Q: What does r²SCAN give for WNi4 [I4/m]?
A: The density of states within about 0.2 eV of the Fermi level is 0.875 states/eV per atom, the Drude plasma energy (mean over directions) is 3.286 eV, the Drude plasma energy (in the basal plane) is 2.877 eV, the Drude plasma energy (along c) is 3.981 eV, the resistivity times mean free path, ρλ (mean over directions) is 12.14 10⁻¹⁶ Ω m² and the resistivity times mean free path, ρλ (in the basal plane) is 15.16 10⁻¹⁶ Ω m².

Q: What does HSE06 give for RhPt$_2$Sn$_2$ [#164]?
A: The density of states within about 0.2 eV of the Fermi level is 0.463 states/eV per atom.

Q: What does HSE06 give for WS [#187]?
A: The density of states within about 0.2 eV of the Fermi level is 0.673 states/eV per atom and the mean Fermi velocity is 7.142 10⁵ m/s.

Q: What does MS-B86bl give for TiNiCuAl [F-43m]?
A: The density of states within about 0.2 eV of the Fermi level is 0.505 states/eV per atom and the mean Fermi velocity is 3.380 10⁵ m/s.

Task: estimate the HSE06 result for LiAgCu [#44].
Answer: density of states within about 0.2 eV of the Fermi level 0.238 states/eV per atom

Q: What does HSE06 give for TiMoSi$_2$ [#71]?
A: The density of states within about 0.2 eV of the Fermi level is 0.441 states/eV per atom and the mean Fermi velocity is 6.250 10⁵ m/s.

Task: estimate the PBEsol result for Cd$_2$Fe$_3$Si [#166].
Answer: density of states within about 0.2 eV of the Fermi level 0.740 states/eV per atom, spin polarisation near the Fermi level -50.82 % and largest spin moment on one atom 2.011 μB

Q: What does r2SCAN+SOC give for LaNb$_2$Ru$_3$ [#123] (+2.4% biaxial strain in the (100) plane, other dimensions held)?
A: The density of states within about 0.2 eV of the Fermi level is 0.638 states/eV per atom, the energy relative to the unstrained cell is 23.96 meV/atom and the mean in-plane stress, positive in tension is 8.372 GPa.

Q: What does PBEsol give for Ni$_2$GaZn [#194]?
A: The density of states within about 0.2 eV of the Fermi level is 0.538 states/eV per atom, the shear modulus (Hill average) is 56.01 GPa, the Young's modulus (Hill average) is 149.4 GPa, the elastic constant C11 is 256.7 GPa, the elastic constant C12 is 123.5 GPa and the elastic constant C13 is 80.23 GPa.

Q: What does vdW-DF2 give for CaCu$_2$Au$_3$ [#191]?
A: The density of states within about 0.2 eV of the Fermi level is 0.401 states/eV per atom.

Q: What does HSE06 give for Ta$_3$Au [#123]?
A: The density of states within about 0.2 eV of the Fermi level is 0.749 states/eV per atom and the mean Fermi velocity is 4.201 10⁵ m/s.

Q: What does WC give for WRu$_2$Ni [#123] (-1% uniaxial strain along [001])?
A: The density of states within about 0.2 eV of the Fermi level is 0.592 states/eV per atom and the mean Fermi velocity is 4.570 10⁵ m/s.

Q: What does LDA (VWN) give for Sr$_2$Cu [#140]?
A: The density of states within about 0.2 eV of the Fermi level is 0.863 states/eV per atom.

Task: estimate the SCAN+rVV10 result for TaV2 [I4/mmm].
Answer: density of states within about 0.2 eV of the Fermi level 1.425 states/eV per atom and mean Fermi velocity 3.743 10⁵ m/s

Task: estimate the PBEsol result for BaPtBiO$_6$ [#149] (+1% uniaxial strain along [11-20], other dimensions held).
Answer: density of states within about 0.2 eV of the Fermi level 0.829 states/eV per atom, energy relative to the unstrained cell 0.805 meV/atom and uniaxial stress, positive in tension 1.579 GPa

Q: What does PBEsol give for Mo$_2$Co [#140]?
A: The density of states within about 0.2 eV of the Fermi level is 1.066 states/eV per atom, the shear modulus (Hill average) is 119.2 GPa, the Young's modulus (Hill average) is 313.8 GPa, the elastic constant C11 is 428.8 GPa, the elastic constant C12 is 229.2 GPa and the elastic constant C13 is 194.9 GPa.

Task: estimate the PBEsol result for Ga3Al2N4P [R3m] (-1% biaxial strain in the (10-10) plane).
Answer: density of states within about 0.2 eV of the Fermi level 0.067 states/eV per atom, energy relative to the unstrained cell 2.592 meV/atom and mean in-plane stress, positive in tension -3.344 GPa

Task: estimate the optB88-vdW result for BaYPt2 [P4/mmm] (on the lattice of CaYPt2).
Answer: density of states within about 0.2 eV of the Fermi level 0.388 states/eV per atom and mean Fermi velocity 6.484 10⁵ m/s

Q: What does r²SCAN give for La$_2$PtPd [#225]?
A: The density of states within about 0.2 eV of the Fermi level is 0.732 states/eV per atom and the mean Fermi velocity is 5.456 10⁵ m/s.

Task: estimate the PBEsol+SOC result for CaVO$_2$ [#166] (remark: not the ground state).
Answer: density of states within about 0.2 eV of the Fermi level 0.707 states/eV per atom, largest spin moment on one atom 2.376 μB and largest orbital moment on one atom, in size 0.047 μB

Task: estimate the r2SCAN+SOC result for MgLa$_2$Y [#99].
Answer: density of states within about 0.2 eV of the Fermi level 1.173 states/eV per atom

Task: estimate the HSE06 result for SrAg$_5$ [#216] (at 2 GPa) (remark: doubtful).
Answer: density of states within about 0.2 eV of the Fermi level 0.403 states/eV per atom

Task: estimate the HSE06+D3(BJ) result for ZrMoS$_4$ [#6].
Answer: density of states within about 0.2 eV of the Fermi level 0.184 states/eV per atom

Task: estimate the PBEsol result for Mg$_3$Sc$_2$ [#166].
Answer: density of states within about 0.2 eV of the Fermi level 1.082 states/eV per atom, shear modulus (Hill average) 16.86 GPa, Young's modulus (Hill average) 44.70 GPa, elastic constant C11 77.76 GPa, elastic constant C12 33.08 GPa and elastic constant C13 14.53 GPa